{"compound": "monoclinic HfO2", "system": "defect pair of a nitrogen-on-oxygen substitution and a calcium-on-hafnium substitution, charge +1, spin 1, on the O site with 3 Hf at a mean 2.08 Å, about C1 symmetry, nucleus: Hf with 7 O at 2.03 to 2.36 Å, 3.13 Å from the atom with the most spin", "method": "DFT-HSE06", "remark": "the isotropic part lacks core polarization", "principal ¹⁷⁷Hf hyperfine value (smallest in size) [MHz]": 10.7, "principal ¹⁷⁷Hf hyperfine value (middle in size) [MHz]": 10.9, "principal ¹⁷⁷Hf hyperfine value (largest in size) [MHz]": 15.8}